r2SCAN predicts that the (001) facet of HoNbGe (space group P4/nmm) has an Ead (intact N2, r2SCAN) of -1.12 eV.
r2SCAN+rVV10 predicts that BaSn2Bi (space group Cm) has a formation energy of -0.55 eV per atom.